Computed values

Q: What does r2SCAN+rVV10 give for P4/mmm TiAl(110) on Pbam PbZrO3(100)?
A: The minimum distance across the interface d_min is 1.88 angstrom and the interface dipole potential is 0.57 eV.